Simulation summary

Crystal	System	Theory	Remark	Result
an isolated pair of neutral Be and Re atoms	lowest electronic state found, spin-unrestricted	scalar-relativistic r²SCAN	-	net number of unpaired electrons at 0.15 Å 1; net number of unpaired electrons at 0.2 Å 1; net number of unpaired electrons at 0.25 Å 1; net number of unpaired electrons at 0.3 Å 1; net number of unpaired electrons at 0.35 Å 1; net number of unpaired electrons at 0.4 Å 1
isolated neutral He–Ru diatomic system	lowest-lying state found, unrestricted orbitals	scalar-relativistic r²SCAN	-	net number of unpaired electrons at 0.8 Å 2; net number of unpaired electrons at 0.9 Å 2; net number of unpaired electrons at 1 Å 2; net number of unpaired electrons at 1.1 Å 2; net number of unpaired electrons at 1.2 Å 2; net number of unpaired electrons at 1.3 Å 2
isolated neutral Br–Y diatomic system	lowest-lying state found, unrestricted orbitals	scalar-relativistic Hartree-Fock	unlike r2SCAN's	net number of unpaired electrons at 1.1 Å 4; net number of unpaired electrons at 1.4 Å 0.00
isolated neutral Be–Ti diatomic system	lowest-lying state found, unrestricted orbitals	scalar-relativistic r²SCAN	-	net number of unpaired electrons at 1.3 Å 0.00; net number of unpaired electrons at 1.4 Å 0.00; net number of unpaired electrons at 1.5 Å 4; net number of unpaired electrons at 1.6 Å 4; net number of unpaired electrons at 2.2 Å 4
isolated neutral Hf–Pb diatomic system	lowest-lying state found, unrestricted orbitals	scalar-relativistic r²SCAN	-	net number of unpaired electrons at 1 Å 2; net number of unpaired electrons at 1.1 Å 2; net number of unpaired electrons at 1.2 Å 4; net number of unpaired electrons at 1.3 Å 2; net number of unpaired electrons at 1.4 Å 2; net number of unpaired electrons at 1.5 Å 2
isolated neutral Ni–Hf diatomic system	lowest-lying state found, unrestricted orbitals	scalar-relativistic MP2	less sure, as one determinant describes the pair poorly; unlike r2SCAN's	net number of unpaired electrons at 2 Å 2
isolated neutral As–Zr diatomic system	lowest-lying state found, unrestricted orbitals	scalar-relativistic LDA	unlike r2SCAN's	net number of unpaired electrons at 1.5 Å 1; net number of unpaired electrons at 1.6 Å 1
isolated neutral Ta–Os diatomic system	lowest-lying state found, unrestricted orbitals	scalar-relativistic r²SCAN	-	net number of unpaired electrons at 1.3 Å 1; net number of unpaired electrons at 1.4 Å 1; net number of unpaired electrons at 1.5 Å 1; net number of unpaired electrons at 1.6 Å 1; net number of unpaired electrons at 1.8 Å 1; net number of unpaired electrons at 2 Å 1
an isolated pair of neutral Cl atoms	lowest electronic state found, spin-unrestricted	scalar-relativistic Hartree-Fock	unlike r2SCAN's	net number of unpaired electrons at 0.3 Å 0.00
isolated neutral Mo–Cs diatomic system	lowest-lying state found, unrestricted orbitals	scalar-relativistic r²SCAN	-	net number of unpaired electrons at 0.35 Å 1; net number of unpaired electrons at 0.4 Å 3; net number of unpaired electrons at 0.45 Å 3; net number of unpaired electrons at 0.5 Å 3; net number of unpaired electrons at 0.6 Å 1; net number of unpaired electrons at 0.7 Å 3
isolated neutral S–Sc diatomic system	lowest-lying state found, unrestricted orbitals	scalar-relativistic LDA	unlike r2SCAN's	net number of unpaired electrons at 0.7 Å 3; net number of unpaired electrons at 0.8 Å 1; net number of unpaired electrons at 1.2 Å 1
Li + Li system (two neutral atoms in free space)	lowest-lying state found, unrestricted orbitals	scalar-relativistic ωB97M-V	unlike r2SCAN's	net number of unpaired electrons at 1.1 Å 0.00; net number of unpaired electrons at 1.2 Å 0.00; net number of unpaired electrons at 1.3 Å 0.00
isolated neutral Ru–Sb diatomic system	lowest-lying state found, unrestricted orbitals	scalar-relativistic LDA	unlike r2SCAN's	net number of unpaired electrons at 1.2 Å 1
an isolated pair of neutral Cr and Sb atoms	lowest electronic state found, spin-unrestricted	scalar-relativistic r²SCAN	-	net number of unpaired electrons at 0.35 Å 1; net number of unpaired electrons at 0.4 Å 1; net number of unpaired electrons at 0.45 Å 3; net number of unpaired electrons at 0.5 Å 1; net number of unpaired electrons at 0.6 Å 1; net number of unpaired electrons at 0.7 Å 1
isolated neutral In–Ta diatomic system	lowest-lying state found, unrestricted orbitals	scalar-relativistic MP2	unlike r2SCAN's	net number of unpaired electrons at 1.8 Å 0.00; net number of unpaired electrons at 2 Å 0.00; net number of unpaired electrons at 2.2 Å 0.00
isolated neutral Ne–W diatomic system	lowest-lying state found, unrestricted orbitals	scalar-relativistic r²SCAN	-	net number of unpaired electrons at 1.2 Å 0.00; net number of unpaired electrons at 1.3 Å 4; net number of unpaired electrons at 1.4 Å 4; net number of unpaired electrons at 1.5 Å 4; net number of unpaired electrons at 1.6 Å 4; net number of unpaired electrons at 1.8 Å 4
isolated neutral C–F diatomic system	lowest-lying state found, unrestricted orbitals	scalar-relativistic PBE0	unlike r2SCAN's	net number of unpaired electrons at 0.05 Å 1
isolated neutral Ru–Au diatomic system	lowest-lying state found, unrestricted orbitals	scalar-relativistic r²SCAN	-	net number of unpaired electrons at 1 Å 3; net number of unpaired electrons at 1.1 Å 3; net number of unpaired electrons at 1.2 Å 3; net number of unpaired electrons at 1.3 Å 3; net number of unpaired electrons at 1.4 Å 3; net number of unpaired electrons at 1.5 Å 3
isolated neutral Zr–Ba diatomic system	lowest-lying state found, unrestricted orbitals	scalar-relativistic r²SCAN	-	net number of unpaired electrons at 0.9 Å 2; net number of unpaired electrons at 1 Å 2; net number of unpaired electrons at 1.1 Å 2; net number of unpaired electrons at 1.2 Å 2; net number of unpaired electrons at 1.3 Å 4; net number of unpaired electrons at 1.4 Å 4
isolated neutral Ne–La diatomic system	lowest-lying state found, unrestricted orbitals	scalar-relativistic LDA	unlike r2SCAN's	net number of unpaired electrons at 0.45 Å 1; net number of unpaired electrons at 0.5 Å 1; net number of unpaired electrons at 2.8 Å 1; net number of unpaired electrons at 3 Å 1
isolated neutral Se–Rh diatomic system	lowest-lying state found, unrestricted orbitals	scalar-relativistic r²SCAN	-	net number of unpaired electrons at 0.8 Å 1; net number of unpaired electrons at 0.9 Å 1; net number of unpaired electrons at 1 Å 3; net number of unpaired electrons at 1.1 Å 3; net number of unpaired electrons at 1.2 Å 3; net number of unpaired electrons at 1.3 Å 3
an isolated pair of neutral Lu and Au atoms	lowest electronic state found, spin-unrestricted	scalar-relativistic MP2	unlike r2SCAN's	net number of unpaired electrons at 0.45 Å 0.00
isolated neutral Cd–Hg diatomic system	lowest-lying state found, unrestricted orbitals	scalar-relativistic MP2	unlike r2SCAN's	net number of unpaired electrons at 1.5 Å 0.00
isolated neutral H–Re diatomic system	lowest-lying state found, unrestricted orbitals	scalar-relativistic r²SCAN	-	net number of unpaired electrons at 0.07 Å 4; net number of unpaired electrons at 0.1 Å 4; net number of unpaired electrons at 0.125 Å 4; net number of unpaired electrons at 0.15 Å 4; net number of unpaired electrons at 0.2 Å 4; net number of unpaired electrons at 0.25 Å 4